First-principles data

* Ta3VO10 [Amm2]: AM05 mean atomic volume 16 A^3/atom
* Al3GaP3As [R3m], +1% strain applied along the [0001] axis: MACE-MPA-0+D3(BJ) (machine-learned potential) strain-induced change in total energy 0.917 meV atom⁻¹, uniaxial stress (tension positive) 1.418 GPa